Calculated properties

With r2SCAN meta-GGA, we obtain for Pb substituting for Al (next to 2 As and 2 Sb) in Al4PAsSb2 in Amm2 (1 in 24) a calculated maximum gap around the Fermi energy of 0.672 eV and a calculated electronic gap between occupied and empty levels of 0.000 eV.